Computed values

a-Ga-Zn-O (cation ratio Ga:Zn = 1:2), O atom (bonded to 3 Ga; 3.01 Å from the defect) at an O vacancy (charge 0; the missing O was bonded to 1 Ga and 2 Zn; nearest metals Zn at 1.3 Å, Ga at 1.6 Å, Zn at 1.7 Å, Zn at 3.4 Å and Ga at 3.5 Å) by r2SCAN meta-GGA (remark: not checked against measurements; a learned potential made the glass; with the core hole its sign may differ) => O 1s binding energy shift in the initial-state approximation, relative to the O mean in the pristine film 0.07 eV, O 1s binding energy shift in the initial-state approximation, relative to the same atom without the defect -0.08 eV
Co segregated at the Σ3 (112)[1-10] symmetric tilt grain boundary in fcc Ir, Ir substitutional site, 3.7 Å off the boundary plane, 1 solute/0.72 nm² by r2SCAN meta-GGA (remark: this method missed its lab check) => energy change on moving the solute from a substitutional site in bulk Ir to the segregation site -0.10 eV
single N atom inserted into amorphous Ta50Si20N30, single cell, most stable site, neighbours Ta 2.08, 2.09, 2.12, 2.14, 2.15 Å by r2SCAN meta-GGA (remark: a learned potential made the glass) => N vibrational frequency (frozen host, lowest of three modes) 480 1/cm, vibrational wavenumber of N in the frozen host (intermediate of three modes) 587 1/cm, N vibrational frequency (frozen host, highest of three modes) 642 1/cm
hafnium (P63/mmc, hexagonal), under (0001)[1-100] shear, all other stress components relaxed by r2SCAN meta-GGA => Hf–Hf distance for the most elongated Hf–Hf neighbor pair under 14% shear strain 3.417 Å, Hf–Hf distance for the most elongated Hf–Hf neighbor pair under 15.4% shear strain 3.473 Å, Hf–Hf distance for the most elongated Hf–Hf neighbor pair under 17.5% shear strain 3.571 Å, Hf–Hf distance for the most elongated Hf–Hf neighbor pair under 21% shear strain 3.969 Å